Simulation summary

rhombohedral yttrium oxide fluoride, N_i | HSE06 hybrid DFT (remark: the guest may have taken a host atom's site) | dNN(N–Y) at q = -3: 2.17 Å